zinc-blende GaAs (F-43m, #216), zinc incorporated on the gallium sublattice adjacent to silicon incorporated on the arsenic sublattice, charge -1, spin 1/2, about C3v symmetry, nucleus: Ga with 4 As at 2.45 to 2.46 Å, 6.18 Å from the atom with the most spin, mean of 3 alike; r²SCAN on HSE06 geometries (remark: the isotropic part lacks core polarization; in a test radical the isotropic part was over 25% off the all-electron value); isotropic hyperfine parameter a(⁶⁹Ga): 29.1 MHz; Ga-69 dipolar hyperfine constant A<sub>dip</sub> (A∥ = A<sub>iso</sub> + 2A_dip): 5.49 MHz
Ti2N (P42/mnm), P migration by the interstitial mechanism, at rest P takes a site of N and pushes that atom out, in the fastest direction, along [001], under 1 bar each of PH3 and H2, as if the solution stayed dilute and no compound formed; PBEsol + harmonic transition-state theory on rescaled r²SCAN geometries and vibrations (remark: not checked against measurements; the lowest interstitial has a host atom off its site, which may take a high barrier to reach; in the undisturbed crystal it would dissolve less, bind to vacancies more strongly and perhaps move faster; one saddle of the network is mostly a move of host atoms, with an assumed prefactor; a lower path may have been missed; reaching this path from the most stable site may cost more; beyond the dilute limit, so only a formal value); log₁₀ of the permeability Φ (atoms m⁻¹ s⁻¹) at 800 °C: 17.1
Ga<sub>2</sub>O<sub>3</sub> (amorphous), O atom (bonded to 3 Ga at 1.81 to 2.05 Å), melt-quench model no. 7, without defects; DFT (r2SCAN) (remark: such values missed their lab check; a learned potential made the glass); electric quadrupole coupling constant C_Q of the O-17 nucleus: 4.74 MHz; EFG asymmetry parameter η: 0.85
Si(110):F with one F per top Si, etch step (*Si)SiF3 + Cl(g) → *Si• + SiClF3(g) (Cl• breaking the last Si-Si back bond; once the site has reacted with 2 F2), 1.25 nm² supercell; transition-state theory on rev-vdW-DF2//r²SCAN+rVV10 (remark: r2SCAN+rVV10 missed its lab check on barriers; a barrierless path may exist; semilocal DFT tends to lower or remove radicals' barriers); base-10 logarithm of the forward rate constant in s⁻¹ at 25 °C, with the adsorbed state as the initial state: 10.2; base-10 logarithm of the forward rate constant in s⁻¹ at 250 °C, with the adsorbed state as the initial state: 11.1
amorphous In-Ga-Zn oxide (In:Ga:Zn = 2:1:3), In atom (bonded to 6 O; 3.59 Å from the defect) at an O vacancy holding one H (charge +1; as H on metal; the missing O was bonded to 2 In and 2 Zn; nearest metals Zn at 1.8 Å, In at 2.0 Å, In at 2.5 Å, Zn at 2.7 Å and In at 3.5 Å); DFT (r2SCAN) (remark: such values missed their lab check, which had only other elements; a learned potential made the glass); QCC C_Q for In-115: -162 MHz; EFG asymmetry parameter η: 0.66
2H-WSe<sub>2</sub> (P63/mmc) with 12.5% of the W atoms replaced by V (2.0×10²¹ cm⁻³), neutral dopants periodically arranged in the layered bulk, cell fixed to the undoped r2SCAN+rVV10 one, spin-orbit interaction omitted; LAK on r²SCAN+rVV10 geometries (remark: not checked against measurements); M<sub>tot</sub> per dopant: 0.59 μB; on-site magnetic moment of vanadium: 0.49 μB; contribution of V's neighbours to the magnetic moment: -0.08 μB
Si-Si bond scission of SiH<sub>3</sub>-SiH<sub>3</sub> by water in aqueous solution (silicon cluster model), +2 explicit H2O, pure H2O, direct, no adduct, not the lowest path found; PBE0-D3(BJ)/SMD//B3LYP-D4 (remark: this method missed its lab check); activation free energy at 25 °C (largest rise from the reactants or any earlier minimum): 156.1 kJ mol⁻¹
HfO<sub>2</sub>:(Sr,Nb) in the polar Pca2₁ phase, on 6.25% and 12.5% of cation sites respectively, σ = 0, Hf<sub>26</sub>Nb<sub>4</sub>Sr<sub>2</sub>O<sub>64</sub> SQS (one configuration), homogeneous P reversal through Pbcm, O anions traversing the metal planes; DFT (LDA) (remark: not checked against measurements); ferroelectric switching energy barrier: 144.2 meV per formula unit; energy of the switched state referenced to the as-built state, dopants staying on the same sites: -0.8 meV per formula unit; ferroelectric polarization P<sub>s</sub> along c, half of the total reversal 2P_s: 71.3 μC cm⁻²